Simulation summary

At the r2SCAN+rVV10 level, Cs2LiTlBi2 (Ibam) shows a Fermi-level DOS projected onto Tl 6s orbitals (per eV per Tl atom) of 0.039, a Fermi-level DOS projected onto Tl 6p orbitals (per eV per Tl atom) of 0.004, a Fermi-level DOS projected onto Bi 6s orbitals (per eV per Bi atom) of 0.00 and a Fermi-level DOS projected onto Bi 6p orbitals (per eV per Bi atom) of 0.13. At the r2SCAN level, CaRu2Ge2 (I4/mmm) shows an average volume per atom of 18.1 A^3/atom. At the r2SCAN level, MgZr6N (P-1) shows a Re(ε) at 633 nm of -2.3 and an imaginary permittivity ε″ at 633 nm of 20. At the r2SCAN level, Eu5Si3 (I4/mcm) shows an average volume per atom of 28.2 A^3/atom. According to r2SCAN, BaSrAuGe2Si (Fmmm) has a ⟨V_Bader⟩(Ba) of 27.0 Å3, a ⟨V_Bader⟩(Sr) of 20.4 Å3, a ⟨V_Bader⟩(Au) of 31.0 Å3, a ⟨V_Bader⟩(Ge) of 26.6 Å3 and a ⟨V_Bader⟩(Si) of 24.1 Å3. At the r2SCAN level, Ba2Pd6SbP (R-3m) shows a Fermi-level DOS projected onto Ba 5d orbitals (per eV per Ba atom) of 0.34, a Fermi-level DOS projected onto Pd 4d orbitals (per eV per Pd atom) of 0.37, a Fermi-level DOS projected onto Sb 5s orbitals (per eV per Sb atom) of 0.028, a Fermi-level DOS projected onto Sb 5p orbitals (per eV per Sb atom) of 0.95 and a Fermi-level DOS projected onto P 3p orbitals (per eV per P atom) of 0.39. At the r2SCAN+rVV10 level, tin(II) iodide (C2/m) shows a bulk modulus K of 19 GPa. At the r2SCAN level, Ag2Al3 (P-1) shows an ωp of 7.31 eV, an rms band velocity at the Fermi level of 10.3 ×10⁵ m/s, a bulk resistivity × electron mean free path of 9.91 ×10⁻¹⁶ Ω m², a lowest plasma frequency ωp of 6.93 eV, a maximum plasma frequency of 7.94 eV and a ρλ along the most favorable axis of 8.61 ×10⁻¹⁶ Ω m².